First-principles data

Task: estimate the HSE06 hybrid DFT result for a V_O defect in the vicinity of the interface between HfO2 and the Ga-terminated (001) surface of GaAs (2.3 Å into the amorphous HfO2 from interface 2, the lower cation-terminated (001) face of GaAs against HfO2, at a site bonded to 3 Hf, Fermi level at the VBM of GaAs, against O2 molecules) (remark: one site in one model; not checked against measurements).
Answer: ΔHf (q = 0) 6.72 eV

Q: What does HSE06 hybrid DFT give for F on O's site in amorphous Ga-Zn oxide (Ga:Zn = 5:1) (at an O site originally bonded to Ga at 1.81 Å, Ga at 1.92 Å, Zn at 2.02 Å, Fermi level at the conduction band minimum, against ½F2 and ½O2) (remark: a learned potential made the glass; not checked against measurements; one site in one model; the ion has left its site, so it's more like an interstitial near a neutral vacancy)?
A: The charged-state formation energy (q = -1) is 0.43 eV.

Q: What does HSE06 (relaxed in HSE06) give for oxygen interstitial in melt-quenched amorphous InGaZnO4 (270 K/ps) (at a site where it rests at charge 0 as a peroxide ion, with O bonded to In at 2.15 Å, In at 2.21 Å, Zn at 2.36 Å, and O bonded to Zn at 1.99 Å, Zn at 2.12 Å, Fermi level at the conduction band minimum, against ½O2) (remark: a learned potential made the glass; not checked against measurements, and a related check on crystals missed; one site in one model)?
A: The charged-state formation energy (q = 0) is 0.70 eV and the charged-state formation energy (q = -2) is -1.14 eV.

Q: What does HSE06 hybrid DFT give for an O vacancy near the interface of SiO2 on Si(111) (2.4 Å into the amorphous SiO2 from interface 1, at a site bonded to 2 Si, Fermi level at the VBM of Si, against O2 molecules) (remark: one site in one model; the carrier is trapped on other atoms nearby; its rebonding leaves an atom further out short of a bond; not checked against measurements)?
A: The ΔHf (q = +1) is 6.06 eV.

Q: What does RPBE//rev-vdW-DF2 give for CH3CH2CH2C(ads) on RuAl(110) with Al/Ru termination (remark: the same calculation in rev-vdW-DF2 missed its lab check)?
A: The reaction energy of formation from gaseous CH4 and gaseous H2 is 3.30 eV.

Q: What does RPBE//rev-vdW-DF2 give for SiClI adsorbed on Co/Si-terminated CoSi2(110) (remark: the same calculation in rev-vdW-DF2 missed its lab check)?
A: The formation energy referenced to gas-phase HCl, SiH4, HI and H2 is -1.75 eV.

Q: What does HISS give for interstitial H near the SiO2/Si0.75Ge0.25(110) interface, with Si0.75Ge0.25 strained to match Si (4.3 Å into the amorphous SiO2 from interface 1, bonded to 1 Si at charge +1, bonded to 1 Si at charge -1, Fermi level at the VBM of Si0.75Ge0.25, against H2 molecules) (remark: one site in one model; not checked against measurements)?
A: The ΔHf (q = 0) is 2.31 eV.

Task: estimate the HISS result for an As vacancy near the interface of pseudomorphic In0.5Al0.5As on In0.5Ga0.5As(001) (8.1 Å into the In0.5Al0.5As from interface 2, at a site bonded to 2 Al + 2 In, Fermi level at the VBM of In0.5Ga0.5As, against grey As) (remark: one site in one model; the defect moves or rebonds away from this site; not converged with the cell's size; not checked against measurements).
Answer: ΔHf (q = -3) 7.66 eV

Q: What does optB88-vdW//rev-vdW-DF2 give for CH3CH(CH3)NCHCH adsorbed on Al-terminated Ni2Al3(10-11) (remark: the same calculation in rev-vdW-DF2 missed its lab check)?
A: The formation energy relative to CH4(g), NH3(g) and H2(g) is 2.55 eV.

Task: estimate the HISS result for a vacancy on the Ga site near the interface of Al2SiO5 and GaN (0001) (4.1 Å into the GaN from interface 2, the N face, (000-1), of GaN against Al2SiO5, at a site bonded to 4 N, Fermi level at the VBM of GaN, against α-Ga) (remark: one site in one model; a hybrid's energy for a metal is a doubtful reference; not checked against measurements).
Answer: ΔHf (q = +1) 6.53 eV, ΔHf (q = 0) 7.91 eV, ΔHf (q = -1) 9.87 eV and ΔHf (q = -2) 12.24 eV

Task: estimate the HISS result for the oxygen interstitial (O_i) in the vicinity of the monolayer WS2/a-HfO2 interface (3.7 Å into the amorphous HfO2 from interface 2, bonded to 2 Hf at charge 0, bonded to 4 Hf at charge -2, Fermi level at the VBM of monolayer WS2, against O2 molecules) (remark: one site in one model; the defect moves or rebonds away from this site; not checked against measurements).
Answer: ΔHf (q = 0) 0.85 eV

Q: What does HSE06 hybrid DFT give for interstitial O near the orthorhombic Hf0.5Zr0.5O2(100)/amorphous Al2O3 interface (0.6 Å into the orthorhombic Hf0.5Zr0.5O2 from interface 1, bonded to 1 Hf + 1 O + 1 Zr at charge 0, bonded to 2 Al + 1 Hf + 1 Zr at charge -2, Fermi level at the VBM of orthorhombic Hf0.5Zr0.5O2, against O2 molecules) (remark: one site in one model; the defect moves or rebonds away from this site; its depth differs with its charge; not checked against measurements)?
A: The ΔHf (q = -2) is 6.16 eV.

Task: estimate the HSE06 hybrid DFT result for N on O's site near the interface of amorphous Al2O3 on amorphous InGaZnO4 (1.4 Å into the amorphous Al2O3 from interface 2, at a site bonded to 3 Al, Fermi level at the VBM of amorphous InGaZnO4, against N2 molecules and O2 molecules) (remark: one site in one model; not checked against measurements).
Answer: ΔHf (q = +1) 4.63 eV, ΔHf (q = 0) 5.45 eV and ΔHf (q = -1) 7.62 eV

Task: estimate the r2SCAN meta-GGA result for interstitial chlorine in amorphous Ga2O3 (site where it sits as a chloride ion in charge state -1, Cl bonded to two Ga atoms at 2.37 and 2.46 Å, EF at the CBM, relative to ½Cl2) (remark: a learned potential made the glass; not checked against measurements; one site in one model; includes a lasting rearrangement of the glass).
Answer: charged-state formation energy (q = -1) -1.39 eV

Task: estimate the rev-vdW-DF2 result for the CH3CHI adsorbate on Rh(111) with an existing adlayer of 1.9 C5H4Me per nm² (1.57 nm² surface supercell) (remark: this method missed its lab check on clean surfaces; an adsorbed state may be short-lived).
Answer: formation energy relative to CH4(g), HI(g) and H2(g) 1.13 eV

Task: estimate the RPBE//rev-vdW-DF2 result for SiCl adsorbed on Si-terminated Mo3Si(110) precovered with 8.9 C per nm² (1.35 nm² surface supercell) (remark: the same calculation in rev-vdW-DF2 missed its lab check on clean surfaces; the surface itself rearranges; the layer rearranges into a higher form than its reference, and a lower one may exist; may include a further rebuilding of the surface).
Answer: formation energy relative to SiH4(g), HCl(g) and H2(g) -0.38 eV

Q: What does r2SCAN meta-GGA give for O interstitial in amorphous In-Zn-O (In:Zn = 1:1) (at a site where it rests at charge 0 as a peroxide ion, with O bonded to In at 2.19 Å, In at 2.23 Å, In at 2.30 Å, and O bonded to Zn at 1.99 Å, In at 2.27 Å, Fermi level at the conduction band minimum, against ½O2) (remark: a learned potential made the glass; not checked against measurements, and a related check on crystals missed; one site in one model; includes a lasting rearrangement of the glass)?
A: The charged-state formation energy (q = -2) is -0.36 eV.

Task: estimate the rev-vdW-DF2 result for cyclo[C(CH3)(SiCl2)CHCHCHCH]* on Si-terminated HfSi(210) (b < c < a setting) (remark: this method missed its lab check).
Answer: formation energy referenced to gas-phase CH4, SiH4, HCl and H2 2.58 eV

Q: What does r2SCAN meta-GGA give for H_i near the interface between amorphous SiO2 and β-Ga2O3(-201) (1.5 Å into the amorphous SiO2 from interface 2, bonded to 1 O at charge +1, bonded to 1 Ga at charge -1, Fermi level at the VBM of β-Ga2O3, against H2 molecules) (remark: one site in one model; not checked against measurements)?
A: The ΔHf (q = +1) is -2.49 eV and the ΔHf (q = -1) is 3.02 eV.

Q: What does HSE06 hybrid DFT give for interstitial H near the Si(001)/Si2N2O interface (0.4 Å into the amorphous Si2N2O from interface 2, bonded to 1 N at charge +1, bonded to 1 N at charge -1, Fermi level at the VBM of Si, against H2 molecules) (remark: one site in one model; not checked against measurements)?
A: The ΔHf (q = +1) is -1.21 eV.

Task: estimate the RPBE//rev-vdW-DF2 result for TiCp2 adsorbed on Si-terminated C49-TiSi2(021) (axes a < c < b) (remark: the same calculation in rev-vdW-DF2 missed its lab check; the surface itself rearranges).
Answer: formation energy relative to Ti(s), CH4(g) and H2(g) 11.60 eV

Task: estimate the r2SCAN meta-GGA result for oxygen vacancy near the interface of germanium (001) with Al2O3 (0.6 Å into the amorphous Al2O3 from interface 2, the lower (001) face of Ge against Al2O3, at a site bonded to 1 Al + 2 Ge, Fermi level at the VBM of Ge, against O2 molecules) (remark: one site in one model; not checked against measurements).
Answer: ΔHf (q = 0) 3.72 eV and ΔHf (q = -1) 4.93 eV

Q: What does rev-vdW-DF2 give for ring fragment cyclo[C(CH2CH3)(SiCl2)CHCHCHCH] on Ni/Si-terminated NiSi(010), axes b < a < c (remark: this method missed its lab check)?
A: The formation energy referenced to gas-phase CH4, SiH4, HCl and H2 is 2.61 eV.

Task: estimate the optB88-vdW//rev-vdW-DF2 result for cyclo[C(CH3)CH(O)CHCCH] adsorbed on Ir(100) (remark: the same calculation in rev-vdW-DF2 missed its lab check).
Answer: formation energy relative to CH4(g), H2O(g) and H2(g) 5.37 eV